Simulation summary

## LaAsO3 in R3m
DFT (LDA) results
VRH shear modulus G: 12.18 GPa
Young's modulus (Voigt–Reuss–Hill average): 33.69 GPa
c<sub>11</sub>: 141.4 GPa
c<sub>12</sub>: 110.6 GPa
c<sub>13</sub>: 40.35 GPa

## ordered Mg<sub>0.2</sub>Hg<sub>0.8</sub>Se in I-4m2
PET-MAD-S 1.6 (machine-learned potential) results
VRH shear modulus G: 13.18 GPa
Young's modulus (Voigt–Reuss–Hill average): 36.11 GPa
c<sub>11</sub>: 68.76 GPa
c<sub>12</sub>: 28.80 GPa
c<sub>13</sub>: 41.82 GPa
c<sub>33</sub>: 53.94 GPa

## AuLi2Zn in F-43m
PET-OMat-S (machine-learned potential) results
VRH shear modulus G: 16.58 GPa
Young's modulus (Voigt–Reuss–Hill average): 45.30 GPa
c<sub>11</sub>: 95.58 GPa
c<sub>12</sub>: 19.75 GPa
c<sub>13</sub>: 53.60 GPa
c<sub>33</sub>: 61.97 GPa

## Ca<sub>2</sub>C<sub>4</sub>N<sub>4</sub>Se<sub>3</sub>S in P1
MACE-MPA-0+D3(BJ) (machine-learned potential) results
VRH shear modulus G: 12.83 GPa
Young's modulus (Voigt–Reuss–Hill average): 33.49 GPa
highest Γ-point phonon frequency of the simulation cell: 2050 cm^-1
Voigt-Reuss-Hill Poisson ratio ν<sub>VRH</sub>: 0.305
polycrystalline longitudinal sound velocity: 4.005 km/s
shear sound speed (polycrystalline): 2.122 km/s

## ZrTiPd in I4mm
PET-OMat-S (machine-learned potential) results
VRH shear modulus G: 37.46 GPa
Young's modulus (Voigt–Reuss–Hill average): 102.0 GPa
c<sub>11</sub>: 183.0 GPa
c<sub>12</sub>: 81.59 GPa
c<sub>13</sub>: 114.4 GPa
c<sub>33</sub>: 128.7 GPa

## NbMoCu<sub>2</sub>Al<sub>4</sub> in P-4m2
PET-OMat-S (machine-learned potential) results
VRH shear modulus G: 51.32 GPa
Young's modulus (Voigt–Reuss–Hill average): 136.6 GPa
c<sub>11</sub>: 177.3 GPa
c<sub>12</sub>: 157.0 GPa
c<sub>13</sub>: 92.30 GPa
c<sub>33</sub>: 185.7 GPa

## CuSiSbS in R3m
DFT-PBEsol results
VRH shear modulus G: 35.93 GPa
Young's modulus (Voigt–Reuss–Hill average): 92.09 GPa
c<sub>11</sub>: 129.7 GPa
c<sub>12</sub>: 46.52 GPa
c<sub>13</sub>: 33.10 GPa

## Cs<sub>4</sub>Cu<sub>3</sub>Ag in Pmm2
MACE-MPA-0 (machine-learned potential) results
VRH shear modulus G: 5.47 GPa
Young's modulus (Voigt–Reuss–Hill average): 14.17 GPa
highest Γ-point phonon frequency of the simulation cell: 179.5 cm^-1
Voigt-Reuss-Hill Poisson ratio ν<sub>VRH</sub>: 0.295
polycrystalline longitudinal sound velocity: 2.151 km/s
shear sound speed (polycrystalline): 1.159 km/s

## Ti<sub>3</sub>Ni<sub>2</sub>Ag<sub>3</sub> in P-62m
EAM (force field) results
VRH shear modulus G: 37.63 GPa
Young's modulus (Voigt–Reuss–Hill average): 101.6 GPa
c<sub>11</sub>: 157.0 GPa
c<sub>12</sub>: 89.70 GPa
c<sub>13</sub>: 89.07 GPa
c<sub>33</sub>: 162.4 GPa

## Ga<sub>5</sub>N<sub>2</sub>As<sub>2</sub>Sb in R3m
PET-OMAD-S (machine-learned potential) results
VRH shear modulus G: 29.62 GPa
Young's modulus (Voigt–Reuss–Hill average): 78.77 GPa
c<sub>11</sub>: 109.0 GPa
c<sub>12</sub>: 60.50 GPa
c<sub>13</sub>: 49.50 GPa
c<sub>33</sub>: 163.7 GPa

## KAgSiF<sub>6</sub> in P312
PET-MAD-S 1.6 (machine-learned potential) results
VRH shear modulus G: 10.59 GPa
Young's modulus (Voigt–Reuss–Hill average): 28.47 GPa
c<sub>11</sub>: 67.08 GPa
c<sub>12</sub>: 52.24 GPa
c<sub>13</sub>: 15.46 GPa
c<sub>33</sub>: 26.95 GPa

## CaSc<sub>2</sub>Pt<sub>3</sub> in P4/mmm
PET-OMat-S (machine-learned potential) results
VRH shear modulus G: 33.41 GPa
Young's modulus (Voigt–Reuss–Hill average): 89.89 GPa
c<sub>11</sub>: 127.5 GPa
c<sub>12</sub>: 85.06 GPa
c<sub>13</sub>: 76.39 GPa
c<sub>33</sub>: 141.8 GPa

## CuAu-ordered GaAs<sub>0.5</sub>Sb<sub>0.5</sub> in P-4m2
DFT-PBEsol results
VRH shear modulus G: 34.76 GPa
Young's modulus (Voigt–Reuss–Hill average): 87.11 GPa
c<sub>11</sub>: 109.4 GPa
c<sub>12</sub>: 24.25 GPa
c<sub>13</sub>: 42.18 GPa
c<sub>33</sub>: 93.15 GPa

## Cs2SrCdBr6 in Fm-3m
DFT-PBEsol results
VRH shear modulus G: 9.36 GPa
Young's modulus (Voigt–Reuss–Hill average): 24.81 GPa
c<sub>11</sub>: 47.07 GPa
c<sub>12</sub>: 11.97 GPa
c<sub>44</sub>: 5.97 GPa

## PbSi<sub>4</sub>C<sub>5</sub> in P3m1
DFT-PBEsol results
VRH shear modulus G: 137.1 GPa
Young's modulus (Voigt–Reuss–Hill average): 330.5 GPa
c<sub>11</sub>: 395.4 GPa
c<sub>12</sub>: 95.51 GPa
c<sub>13</sub>: 58.24 GPa
c<sub>33</sub>: 469.8 GPa

## Rb<sub>4</sub>BeP<sub>2</sub> in R-3m
PET-OMat-S (machine-learned potential) results
VRH shear modulus G: 7.32 GPa
Young's modulus (Voigt–Reuss–Hill average): 18.87 GPa
c<sub>11</sub>: 26.34 GPa
c<sub>12</sub>: 10.54 GPa
c<sub>13</sub>: 6.13 GPa
c<sub>33</sub>: 35.91 GPa